First-principles data

MnSi<sub>2</sub> in P4/mmm was studied in DFT (PBEsol), where its stiffness matrix element C12 equals 145.0 GPa, its stiffness matrix element C13 equals 123.3 GPa, its stiffness matrix element C33 equals 393.4 GPa, its stiffness matrix element C44 equals 118.7 GPa, its max. atomic spin moment m<sub>s</sub> equals 0.335 μ_B and its ν<sub>H</sub> equals 0.268. Rb<sub>2</sub>SiH<sub>6</sub> in Fm-3m (lattice fixed to that of Cs<sub>2</sub>SiH<sub>6</sub>) was studied in HSE06 hybrid DFT, where its theoretical E<sub>g</sub> equals 2.88 eV. TiNiIn in P-62m was studied in DFT (PBEsol), where its bulk modulus equals 140 GPa. rock-salt BaTe in Fm-3m (+3% equibiaxial strain in (110), other strain components zero) was studied in DFT (PBEsol) (remark: without LO-TO splitting), where its ω<sub>max</sub>(Γ) equals 88 cm^-1.